Calculated properties

LDA run on Pt3SO5 in R3 finished: hole mass (harmonic mean over directions) = 1.841 m_e
HSE06 run on rhombohedral ordered PbHgSe0.5Te1.5 in R-3m, constrained to the Pb2Sn2SeTe3 lattice finished: theoretical band gap = 0.0 eV
r2SCAN+rVV10 run on rhombohedral PbPtF6 in R-3 finished: hole mass (harmonic mean over directions) = 1.841 m_e
PET-OMat-S (machine-learned potential) run on cubic Cu4ZnLa in F-43m finished: bulk modulus = 90 GPa
PBEsol run on tetragonal ordered In0.4Ga0.6As0.8P0.2 in I-4m2 finished: volume = 24 Å³/atom
r2SCAN run on hexagonal NiPtCo4 in P6/mmm, under an applied pressure of 3 GPa finished: density of states within about 0.2 eV of the Fermi level = 0.729 states/eV per atom, spin polarisation near the Fermi level = -64.37 %, largest spin moment on one atom = 2.090 μB
PBEsol run on orthorhombic InLi2Cl3 in Immm finished: electron effective mass = 0.55 m_e
r2SCAN+D3(BJ)-ATM run on monoclinic Pt10RhIr in C2/m finished: formation energy = 0.0 eV/atom